First-principles data

crystal  case  functional  remark  shortest bond from adsorbate In to surface Cu [Å]
InMe2(OiPr) adsorbed on bare Cu(111)  coverage 0.67 per nm², intact  vdW-DF2  at best metastable, as a reacted form is lower in r2SCAN+rVV10  2.81